Q: What does r²SCAN give for orthorhombic B6 Mo1 U2 in Pbam?
A: The net spin moment is 0.0 μ_B/atom.

Q: What does r²SCAN+rVV10 give for trigonal Cu1 P2 Sc1 Se6 in P-31c?
A: The net spin moment is 0.0 μ_B/atom.

Task: estimate the r²SCAN result for cubic Cl2 O3 Si2 in I2_13.
Answer: net spin moment 0.0 μ_B/atom

Q: What does r²SCAN give for KNaH2 in P4/mmm?
A: The net spin moment is 0.0 μ_B/atom.

Q: What does r²SCAN+rVV10 give for orthorhombic Co1 Cs1 S3 Y1 in Cmcm?
A: The net spin moment is 0.0 μ_B/atom.

Task: estimate the r²SCAN result for Y2CBr in P63/mmc.
Answer: net spin moment 0.0 μ_B/atom

Q: What does r²SCAN give for cubic Eu6 O2 Pb1 Sn1 in Fm-3m?
A: The net spin moment is 4.2 μ_B/atom.

Q: What does r²SCAN give for monoclinic Co1 Ge1 Mn1 Si1 in P2_1 (remark: the magnetic order is undecided)?
A: The net spin moment is 0.0 μ_B/atom.

Task: estimate the GGA-PBE result for orthorhombic Fe5 Sn3 in Cmcm.
Answer: net spin moment 1.4 μ_B/atom

Task: estimate the r²SCAN+D4 result for rhombohedral Cl6 Ga3 Si1 in R3.
Answer: net spin moment 0.0 μ_B/atom

Task: estimate the HSE result for cubic perovskite rubidium tantalate.
Answer: net spin moment 0.0 μ_B/atom

Task: estimate the GGA-PBE result for tetragonal Mn1 Sn1 Te4 Tl2 in I-42m.
Answer: net spin moment 0.0 μ_B/atom